First-principles data

PBEsol run on gray antimony (Sb), neutral N_i center, simulation box of 32 atoms finished: density of states within about 0.4 eV of the Fermi level = 0.331 states/eV per atom
PBE run on Pb2Pd (I4/mcm), Pt_Pd center, sublattice concentration 1/8 finished: density of states within about 0.4 eV of the Fermi level = 0.478 states/eV per atom
PBEsol run on vanadium arsenide (P63/mmc) finished: density of states within about 0.4 eV of the Fermi level = 0.718 states/eV per atom
r²SCAN run on zirconium carbosulfide MAX phase, N_C center, sublattice concentration 1/8 finished: density of states within about 0.4 eV of the Fermi level = 0.243 states/eV per atom